Computed values

| formula | space group | case | functional | remark | result |
|---|---|---|---|---|---|
| Ir-Ni-Cu-Al compound IrNi4CuAl4 | Cm | biaxially strained by -1.5% in the (100) plane | PET-OMat-S (machine-learned potential) | - | energy relative to the unstrained cell 5.025 meV/atom; mean in-plane stress, positive in tension -4.516 GPa |
| AlGa4BAs6 | P3m1 | biaxially strained by -2% in the (11-20) plane | DFT-r2SCAN | - | energy relative to the unstrained cell 9.437 meV/atom; mean in-plane stress, positive in tension -3.646 GPa |
| gold copper iron oxide AuCuFe2O4 | P-6m2 | +2.4% (0001) biaxial strain, out-of-plane dimension fixed | DFT-r2SCAN | doubtful | energy relative to the unstrained cell 11.67 meV/atom |
| PtZr3S6Se2 | R-3m | -0.8% uniaxial strain along [0001] | GFN1-xTB (tight binding) | - | energy relative to the unstrained cell 0.161 meV/atom; uniaxial stress, positive in tension -0.263 GPa |
| Ru-Pt-Co-Al compound RuPtCoAl3 | P4mm | biaxially strained by -1.5% in the (001) plane | PET-OMat-S (machine-learned potential) | - | energy relative to the unstrained cell 5.775 meV/atom; mean in-plane stress, positive in tension -4.665 GPa |
| hafnium zirconium nitride HfZr2N | Cmc21 | biaxially strained by -3% in the (010) plane | PET-OMat-S (machine-learned potential) | - | energy relative to the unstrained cell 22.79 meV/atom; mean in-plane stress, positive in tension -7.206 GPa |
| GaIn4AsSb4 | Imm2 | biaxially strained by +0.8% in the (001) plane | PET-OMat-S (machine-learned potential) | - | energy relative to the unstrained cell 0.730 meV/atom; mean in-plane stress, positive in tension 0.429 GPa |
| Ti-Ru-Au compound Ti4RuAu | P4/mmm | under uniaxial strain of +3.6% in the [001] direction | DFT-r2SCAN | doubtful | energy relative to the unstrained cell 7.481 meV/atom |
| Zn4CdSeTe4 | Cm | +2.4% [0001]/[1-100] shear strain | SevenNet-l3i5 (machine-learned potential) | - | energy relative to the unstrained cell 0.821 meV/atom; shear stress 0.369 GPa |
| B8 AlAs | - | biaxially strained by -1% in the (0001) plane | GFN1-xTB (tight binding) | doubtful: it relaxed to a cell whose proportions differ from the given one's by over 8% | energy relative to the unstrained cell 1.868 meV/atom; mean in-plane stress, positive in tension -1.539 GPa |
| delafossite CuGaO2 | R-3m | +0.75% uniaxial strain along [11-20] | DFT-PBEsol | - | energy relative to the unstrained cell 0.319 meV/atom; uniaxial stress, positive in tension 1.472 GPa |
| Ta-V-Co compound Ta3VCo2 | Fmm2 | under uniaxial strain of +1% in the [001] direction | MACE-MPA-0 (machine-learned potential) | - | energy relative to the unstrained cell 0.922 meV/atom; uniaxial stress, positive in tension 1.950 GPa |
| alpha-Pd3Nb | - | biaxially strained by -1.2% in the (001) plane | PET-MAD-S 1.6 (machine-learned potential) | - | energy relative to the unstrained cell 4.185 meV/atom; mean in-plane stress, positive in tension -3.689 GPa |
| tungsten telluride W5Te8 | C2/m | under uniaxial strain of -0.75% in the [001] direction | PET-OMat-S (machine-learned potential) | - | energy relative to the unstrained cell 0.417 meV/atom; uniaxial stress, positive in tension -0.730 GPa |
| SnTe2 | Pa-3 | +3% biaxial strain in the (111) plane | DFT-HSE06 | - | energy relative to the unstrained cell 4.032 meV/atom; mean in-plane stress, positive in tension 0.646 GPa |
| ruthenium silicide Ru8Si | I4/mmm | under uniaxial strain of +2.4% in the [110] direction | PET-OMat-S (machine-learned potential) | - | energy relative to the unstrained cell 6.252 meV/atom; uniaxial stress, positive in tension 6.168 GPa |
| Zn3Hg3Se4Te2 | P3m1 | +3% (0001) biaxial strain, out-of-plane dimension fixed | DFT-PBEsol | - | energy relative to the unstrained cell 15.41 meV/atom; mean in-plane stress, positive in tension 3.057 GPa |
| Zn2Cu4SiGeSe6Te2 | Pm | +3.6% [010]/[100] shear strain | DFT-r2SCAN | - | energy relative to the unstrained cell 3.111 meV/atom; shear stress 1.217 GPa |
| hexagonal GaS | - | +4.5% [11-20]/[1-100] shear strain | PET-MAD-S 1.6+D3(BJ) (machine-learned potential) | - | energy relative to the unstrained cell 5.382 meV/atom; shear stress 1.825 GPa |
| CdHgSTe | R3m | +2% (0001) biaxial strain, out-of-plane dimension fixed | Stillinger-Weber (force field) | - | energy relative to the unstrained cell 8.615 meV/atom; mean in-plane stress, positive in tension 2.310 GPa |
| CoNaCs2C6N6 | Fm-3m | biaxially strained by +1.2% in the (001) plane | DFT-PBEsol | - | energy relative to the unstrained cell 0.805 meV/atom; mean in-plane stress, positive in tension 0.656 GPa |
| post-perovskite PtCaO3 | - | +1.5% [100]/[010] shear strain | PET-OMAD-S (machine-learned potential) | - | energy relative to the unstrained cell 0.644 meV/atom; shear stress 1.202 GPa |
| bismuth oxide Bi2O3 | P-421c | under uniaxial strain of +1% in the [110] direction | DFT-PBEsol | - | energy relative to the unstrained cell 0.144 meV/atom; uniaxial stress, positive in tension 0.630 GPa |
| nickel platinum silicide NiPt3Si8 | Pm-3m | biaxially strained by +1.2% in the (110) plane | DFT-PBEsol | doubtful | energy relative to the unstrained cell 0.642 meV/atom |
| orthorhombic tridymite (SiO2) | C2221 | under uniaxial strain of +2% in the [100] direction | MS-B86bl | - | energy relative to the unstrained cell 0.787 meV/atom; uniaxial stress, positive in tension 1.206 GPa |
| cobalt tin oxide CoSnO3 | R-3 | under uniaxial strain of -3% in the [0001] direction | rigid-ion Morse (force field) | - | energy relative to the unstrained cell 6.233 meV/atom; uniaxial stress, positive in tension -5.743 GPa |
| In3GaAsSb3 | R3m | +0.8% biaxial strain in the (10-10) plane | BEEF-vdW | - | energy relative to the unstrained cell 0.908 meV/atom; mean in-plane stress, positive in tension 0.556 GPa |
| wurtzite GaAs | P63mc | +3.6% shear strain between [0001] and [1-100] | bond-order (force field) | - | energy relative to the unstrained cell 3.450 meV/atom; shear stress 1.345 GPa |
| manganese sulfide MnS2 | P63mc | biaxially strained by -3.6% in the (0001) plane | optPBE-vdW | doubtful | energy relative to the unstrained cell 15.92 meV/atom |
| L11 CuPt | - | +1.6% (10-10) biaxial strain, out-of-plane dimension fixed | PET-OMAD-S (machine-learned potential) | - | energy relative to the unstrained cell 9.434 meV/atom; mean in-plane stress, positive in tension 6.713 GPa |
| CS2 | Pa-3 | biaxially strained by -1.6% in the (001) plane | r²SCAN+D3(BJ) | - | energy relative to the unstrained cell 0.534 meV/atom; mean in-plane stress, positive in tension -0.158 GPa |
| Nb5WCo4 | P4/mmm | +1.5% uniaxial strain along [001], other dimensions held | PET-OMat-S (machine-learned potential) | doubtful: it relaxed to a cell whose proportions differ from the given one's by over 8% | energy relative to the unstrained cell 2.211 meV/atom; uniaxial stress, positive in tension 3.118 GPa |